DFT results

r²SCAN predicts that an N vacancy with added O near the interface of SiO2 on the polar faces of GaN (1.3 Å from the SiO2/Ga-face GaN(0001) interface (interface 1), on the GaN side) (remark: one site in one model; the defect moves or rebonds away from this site; includes a wider rearrangement of the stack; its rebonding leaves an atom further out short of a bond; not checked against measurements) has a passivation reaction energy relative to O2 molecules, with the Fermi level at GaN midgap (negative if exothermic) of -4.32 eV and a passivation reaction energy (negative if exothermic) from H2O, releasing H2 (Fermi level at mid-gap of GaN) of -1.83 eV.
HSE06 predicts that a Si dangling bond (backed by three Si, a model of the Pb1 centre) with added O near the interface of Si4O5N2 on Si(001) (1.1 Å into the Si from interface 2) (remark: one site in one model; the site was built around H, so may be tight; a lower structure may be missing; the passivant also bonds to other atoms; not checked against measurements) has a reaction energy ΔE for passivation with a reservoir of O2 molecules (Fermi level in the middle of the silicon band gap, negative when exothermic) of -2.54 eV and a passivation reaction energy (negative if exothermic) from H2O, releasing H2 (Fermi level at mid-gap of Si) of 0.07 eV.